formula	symmetry	case	functional	result
Mo₁₃V₂	P1̄	(0 1 0) surface plane, 12.7 Å thin film	BLYP	DOS near EF (about ±0.2 eV) 0.776 states/eV per atom
MgCu4In	F-43m	-	SG4	DOS near EF (about ±0.4 eV) 0.395 states/eV per atom